Sr3CdIrO6 (strontium cadmium iridium oxide) in R-3c, no. 167, (0001) in-plane biaxial strain of -0.8%
functional: DFT (LDA)
maximum local spin moment: 0.267 μ_B
E(ε) − E(0): 1.298 meV atom⁻¹
mean in-plane stress (negative in compression): -1.892 GPa